{"compound": "As2Se2S", "space_group": "R-3m", "method": "r2SCAN+rVV10", "bulk modulus [GPa]": 41}
{"compound": "Ti2NbCN2", "space_group": "P63mc", "method": "PBEsol", "bulk modulus [GPa]": 304}
{"compound": "chalcopyrite LiInTe2", "space_group": "I-42d", "method": "r2SCAN", "bulk modulus [GPa]": 26}
{"compound": "K7Ba5Cu7O12", "space_group": "Amm2", "method": "r2SCAN+U", "bulk modulus [GPa]": 51}